DFT results

* tetragonal Au1 Ca1 Cu1 Ge2 (I$\bar{4}$m2, no. 119): SevenNet-0 (machine-learned potential) (remark: without LO-TO splitting) highest-frequency Γ mode without LO–TO splitting 206 1/cm
* rhombohedral As3 In5 N1 Sb1 (R3m, no. 160), at 1 GPa: DFT-r2SCAN (remark: without LO-TO splitting) highest-frequency Γ mode without LO–TO splitting 513 1/cm
* rhombohedral F6 Ga1 V1 (R$\bar{3}$, no. 148), (0001) in-plane biaxial strain of +1.5%: SevenNet-l3i5 (machine-learned potential) (remark: without LO-TO splitting) highest-frequency Γ mode without LO–TO splitting 643 1/cm
* monoclinic Cd2 Hg1 Se1 Te2 (Cm, no. 8), applied [001]–[010] shear of +3.38%: DFT-HSE06 (remark: without LO-TO splitting) highest-frequency Γ mode without LO–TO splitting 172 1/cm
* BeO (P42/mnm), -1% uniaxial strain along [110]: DFT (LDA) (remark: without LO-TO splitting) highest-frequency Γ mode without LO–TO splitting 991 1/cm; vs measured: unstrained BeO (bromellite, P63mc): highest zone-centre phonon 1097 cm⁻¹ (Raman)
* orthorhombic silver sesquioxide (Ag$_{2}$O$_{3}$) (Fdd2, no. 43), +1.5% uniaxial deformation along [001]: SevenNet-l3i5+D3(BJ) (machine-learned potential) (remark: without LO-TO splitting) highest-frequency Γ mode without LO–TO splitting 516 1/cm
* rhombohedral Al2 B4 Hf3 (R32, no. 155): DFT-PBEsol (remark: without LO-TO splitting) highest-frequency Γ mode without LO–TO splitting 757 1/cm
* tetragonal Ag3 Bi1 Te4 (I$\bar{4}$2m, no. 121): DFT-HSE06 (remark: without LO-TO splitting) highest-frequency Γ mode without LO–TO splitting 148 1/cm
* trigonal C5 Ge3 Ti2 (P3m1, no. 156): DFT-PBEsol (remark: without LO-TO splitting) highest-frequency Γ mode without LO–TO splitting 741 1/cm
* trigonal C3 Cr1 Ti1 W1 (P3m1, no. 156): DFT-r2SCAN (remark: without LO-TO splitting) highest-frequency Γ mode without LO–TO splitting 689 1/cm
* triclinic Al1 Cd1 Ga1 S1 Se3 (P1, no. 1), (001) in-plane biaxial strain of +2%: DFT-HSE06 (remark: without LO-TO splitting) highest-frequency Γ mode without LO–TO splitting 412 1/cm
* orthorhombic Mg1 O4 Sc2 (Cmce, no. 64): SevenNet-0 (machine-learned potential) (remark: without LO-TO splitting) highest-frequency Γ mode without LO–TO splitting 668 1/cm